Simulation summary

clean Ru(0001) surface, band of the symmetric Ru-O stretch of OH bonded to three Ru (mixed with the skeletal bend at Ru bonded to O and 9 Ru; one mode per cell) at the reacting site after the step H2O → OH* + H* (H2O dissociates at a bond to H), computational cell 1.0 nm² in area
functional: DFT-PBEsol
remark: such values missed their lab check in r2SCAN+rVV10; the product may have lower forms
ω_harm: 453 1/cm

amorphous InGaZnO4 generated with a cooling rate of 270 K/ps, Ga atom (bonded to 4 O at 1.80 to 1.92 Å) (the lower in coupling of 2 such), quenched sample no. 2, free of defects
functional: HSE06 on r2SCAN geometries
remark: such values missed their lab check; a learned potential made the glass
C_Q (e²qQ/h) of ⁷¹Ga: -22.1 MHz

ClF3 adsorbed on silanol-terminated α-cristobalite SiO2(101), 4.9 single (non-geminal) silanols per nm², coverage 0.61 per nm², reacted: split into OHF2Cl (with OH from the surface, unbound) and F (on Si), 1 Cl-F bond opened
functional: HSE06-D3//r2SCAN+rVV10
remark: the same calculation in r2SCAN+rVV10 missed its lab check; other products may be lower
reactive chemisorption energy, gas-phase reference (negative = exothermic): -1.01 eV